vacuum-separated ZrO$_{2}$ (001) slab containing 6 cation planes and constructed from the non-centrosymmetric orthorhombic structure (space group Pca2_1), polar axis c, 1×2 cell, with 2 × (OH⁻ added on the positive face and H⁺ added on the negative face), doped with 1 Mg for Zr and 1 O vacancy per 53 Å² cell, dopants in the outermost cation layer at the polarization's negative face by PBEsol on r²SCAN+rVV10 geometries (remark: not checked against measurements) -> solution energy (taking up rock-salt MgO and giving off monoclinic ZrO2) -0.155 eV per Mg
vacuum-separated HfO$_{2}$ (100) slab containing 6 cation planes and constructed from the non-centrosymmetric orthorhombic structure (space group Pca2_1), polar axis c, 1×2 cell, bare, doped with 1 Mg for Hf and 1 O vacancy per 51 Å² cell, dopants in the second cation layer by r²SCAN+rVV10 (remark: not checked against measurements) -> solution energy (taking up rock-salt MgO and giving off monoclinic HfO2) 1.063 eV per Mg, change on doping in the vacuum-level step (face near the dopants minus far face) 0.21 eV
slab model of the monoclinic Hf$_{0.5}$Zr$_{0.5}$O$_{2}$ ($\bar{1}$11) surface (P21/c, free-standing, 6 cation layers), Hf and Zr in alternate planes, bare, doped with 1 Mg for Hf and 1 O vacancy per 44 Å² cell, dopants in the middle layers by PBEsol on r²SCAN+rVV10 geometries (remark: not checked against measurements) -> solution energy (taking up rock-salt MgO and giving off monoclinic HfO2) 1.891 eV per Mg, magnitude of the change on doping in the vacuum-level step 0.14 eV